DFT results

compound & space group & system & method & remark & work function [eV] \\
\hline
PtNi₂Ag₃O₆ & No. 12 & (010) slab, 9.0 Å thick film & r²SCAN & - & 5.2 \\
Mg4Pt2Ag & R-3m & (10-11) surface, 11.5 Å film & r2SCAN+SOC & - & 3.5 \\
Pd₂Ni₂AgIn₅ & No. 156 & (11-20) slab, 4.4 Å thick film & optPBE-vdW & - & 4.5 \\
Ta₅VMo₄ & No. 123 & (110) slab, 6.8 Å thick film & HSE & - & 4.9 \\
Au₄Cu₂Zn₃ & No. 12 & (010) slab, 7.6 Å thick film & HISS & - & 4.5 \\
Sc₃HfCu₂ & No. 123 & (110) slab, 4.5 Å thick film & r²SCAN & - & 3.3 \\
Fe₂Ni₃Cu & No. 123 & (110) slab, 3.5 Å thick film & r²SCAN & - & 4.7 \\
Hf5In & P-62m & (10-10) surface, 9.4 Å film & BEEF-vdW & - & 3.5 \\
IrIn₂O₆ & No. 58 & (001) slab, 17.4 Å thick film & r²SCAN & - & 5.0 \\
TiRuIrAl & - & (110)-cut slab, ~11 Å thick, outermost Al replaced by In & r²SCAN & - & 4.4 \\
Sr₂Au₃Al₆ & No. 189 & (10-10) slab, 13.7 Å thick film & SG4 & - & 3.1 \\
Sc₄WRu₅ & No. 123 & (110) slab, 8.9 Å thick film & HSE & - & 4.1 \\
Fe₃Ga₂ & No. 166 & (11-20) slab, 8.1 Å thick film & HSE12 & doubtful: the cells may be in different spin or electronic states, so their differences needn't come from the stated change & 4.5 \\
ordered Ga₀.₅Al₀.₅P & No. 166 & (0001) slab, 12.9 Å thick film & r²SCAN & - & 4.5 \\
NbRuRhAl & - & (110)-cut slab, ~8 Å thick, outermost Al replaced by Ga & HSE & - & 4.4 \\
SrCa₃Rh & No. 2 & (001) slab, 21.1 Å thick film & HSE & - & 2.6 \\
Nb2WS4Se2 & - & P substituting for Se in a sheet, 1 in 8 & HSE & doubtful & 6.1 \\
Zn₂InSb₂ & No. 164 & (10-11) slab, 13.4 Å thick film & GGA-PBEsol & - & 4.4 \\
TiTa₂NbC₄ & No. 123 & (110) slab, 4.4 Å thick film & GGA-PBEsol & - & 3.5 \\
VCoGe & No. 62 & (100) slab, 14.9 Å thick film & BEEF-vdW & - & 4.2 \\
HfTiMoNi & F-43m & (110) surface, 4.4 Å film & HSE & - & 4.0 \\
SrZn₂GeSi & No. 107 & (100) slab, 4.3 Å thick film & r²SCAN & - & 3.4 \\
TiCu3O4 & Cm & (010) surface, 7.3 Å film & GGA-PBEsol & - & 5.6 \\
Zr2InN & R-3m & (11-20) surface, 6.5 Å film & HSE12s & - & 3.2 \\
Nb₂Mo & No. 139 & (001) slab, 14.6 Å thick film & r²SCAN & - & 3.8 \\
CuBi & - & In substitutional on Bi (11-fold site) in a sheet, 1 in every 16 substituted & r²SCAN & doubtful & 3.9 \\
ordered CoNiGe₀.₅Si₁.₅ & No. 42 & (110) slab, 6.6 Å thick film & GGA-PBEsol & - & 4.9 \\
HfTaC₂ & No. 129 & (100) slab, 9.6 Å thick film & GGA-PBEsol & - & 3.8 \\
Cu₃Sn₂Bi & No. 194 & (10-10) slab, 10.9 Å thick film & GGA-PBEsol & - & 4.3 \\
Ta₂CN & No. 187 & (11-20) slab, 6.0 Å thick film & DFT-LDA & - & 4.2 \\
GeSbTe₃ & - & S substitutional on Te (next to 1 Ge and 2 Sb) in a sheet, doped with 16.7% sulfur & r2SCAN+SOC & doubtful & 5.3 \\
MgPd₂ & No. 62 & (001) slab, 4.1 Å thick film & r²SCAN & - & 4.0 \\